{"compound": "Nb₁₀Se₃O", "space_group": "Amm2, orthorhombic", "method": "r²SCAN+rVV10", "electronic DOS in a window of about ±0.4 eV centered on the Fermi energy [states/eV per atom]": 0.672}
{"compound": "ZnGa2Se4", "space_group": "P-42m", "method": "DD-RSH-CAM", "calculated max. energy gap near E_F [eV]": 2.494, "calculated highest occupied to lowest unoccupied eigenvalue gap [eV]": 2.494, "observed": "ZnGa2Se4 (phase not stated): band gap 2.2 eV (298 K, approximate; structure uncertain)"}
{"compound": "RuNi4", "space_group": "I4/m", "system": "(110) surface, 11.9 Å film", "method": "MGGAC", "electronic DOS in a window of about ±0.2 eV centered on the Fermi energy [states/eV per atom]": 1.520}
{"compound": "TiCu₃", "space_group": "P6₃/mmc, hexagonal", "system": "zinc replacing copper, 1 in 18", "method": "r²SCAN+rVV10", "electronic DOS in a window of about ±0.4 eV centered on the Fermi energy [states/eV per atom]": 0.824}